First-principles data

CoPt4Zn (P4/mmm), (110) surface plane, 7.7 Å film by DFT (PBEsol) → near-Fermi-level density of states (DOS, window half-width ≈ 0.2 eV) 0.943 states/eV per atom, degree of spin polarisation around EF -31.36 %, highest spin moment of any atom 2.037 μ_B
Sc2RuPd (P4/mmm) by LDA (VWN) → near-Fermi-level density of states (DOS, window half-width ≈ 0.2 eV) 0.321 states/eV per atom, average vF 4.837 10⁵ m/s
ZrTa8Nb2 (C2/m), (001) surface, 14.3 Å film by DFT (r2SCAN) → near-Fermi-level density of states (DOS, window half-width ≈ 0.2 eV) 1.172 states/eV per atom
TaSiP (P4/nmm), (100) surface, 5.1 Å film by HISS → near-Fermi-level density of states (DOS, window half-width ≈ 0.2 eV) 0.584 states/eV per atom
SrMgLaIn, (110) film, about 14 Å thick, with Hg for the outermost In by vdW-DF2 → near-Fermi-level density of states (DOS, window half-width ≈ 0.2 eV) 0.995 states/eV per atom
Fe (Fm-3m), (111) surface, 11.8 Å film by DFT (LDA) → near-Fermi-level density of states (DOS, window half-width ≈ 0.2 eV) 1.951 states/eV per atom, highest spin moment of any atom 0.000 μ_B
Rh2Co (P-3m1) by mBEEF → near-Fermi-level density of states (DOS, window half-width ≈ 0.2 eV) 1.149 states/eV per atom, degree of spin polarisation around EF -18.61 %, highest spin moment of any atom 2.005 μ_B
Nb5Mo4Fe (P4/mmm), (101) surface plane, 9.3 Å film by DFT (r2SCAN) (remark: doubtful) → near-Fermi-level density of states (DOS, window half-width ≈ 0.2 eV) 0.835 states/eV per atom, highest spin moment of any atom 2.015 μ_B
ZrCo2Ni4, (101) film, about 11 Å thick (on the ordered crystal's own axes), with Au for the outermost Ni by DFT (r2SCAN) (remark: doubtful: the cell isn't fully relaxed) → near-Fermi-level density of states (DOS, window half-width ≈ 0.2 eV) 0.737 states/eV per atom, degree of spin polarisation around EF -36.52 %, highest spin moment of any atom 1.968 μ_B
LiMoOsAl (F-43m) by DFT (r2SCAN) → near-Fermi-level density of states (DOS, window half-width ≈ 0.2 eV) 0.104 states/eV per atom
NbV4Pt5 (P4/mmm), (101) surface plane, 10.7 Å film by DFT (PBEsol) → near-Fermi-level density of states (DOS, window half-width ≈ 0.2 eV) 1.190 states/eV per atom
NbMoS2Se2 (Cm), isolated sheet, 1 layer by HSE06+D3(BJ) → near-Fermi-level density of states (DOS, window half-width ≈ 0.2 eV) 0.326 states/eV per atom